| Compound | Space group | Theory | Result |
|---|---|---|---|
| triclinic K₄CePu₃O₁₂ | P1̄ | r2SCAN | nearest neighbours (Pu–O) 2.00 Å; nearest neighbours (Ce–O) 2.20 Å; nearest neighbours (K–O) 2.95 Å |
| monoclinic Ni₆Pt₂Ge | C2/m | r2SCAN | nearest neighbours (Ni–Ge) 2.43 Å; nearest neighbours (Ni–Ni) 2.44 Å; nearest neighbours (Ni–Pt) 2.55 Å |
| orthorhombic Pt₂InSb | Pbcm | r2SCAN | nearest neighbours (Pt–Sb) 2.71 Å; nearest neighbours (Pt–In) 2.76 Å |
| cubic SrCa₃Au | Pm3̄m | r2SCAN | nearest neighbours (Ca–Au) 2.93 Å; nearest neighbours (Sr–Ca) 4.14 Å |
| monoclinic K₂CaUTe₄ | P2/m | r²SCAN+rVV10 | nearest neighbours (U–Te) 3.03 Å; nearest neighbours (Ca–Te) 3.17 Å; nearest neighbours (K–Te) 3.44 Å |
| triclinic C₁₄H₂₃NO₂ | P1̄ | r²SCAN+rVV10 | nearest neighbours (H–N) 1.04 Å; nearest neighbours (C–H) 1.08 Å; nearest neighbours (C–O) 1.26 Å; nearest neighbours (C–C) 1.39 Å |
| AgReCl6 | C2/m | r²SCAN+rVV10 | nearest neighbours (Re–Cl) 2.29 Å; nearest neighbours (Ag–Cl) 2.68 Å |
| monoclinic Y₃Co₂In₃ | C2/m | r2SCAN | nearest neighbours (Co–Co) 2.38 Å; nearest neighbours (Co–In) 2.60 Å; nearest neighbours (Y–Co) 2.67 Å; nearest neighbours (Y–In) 3.12 Å |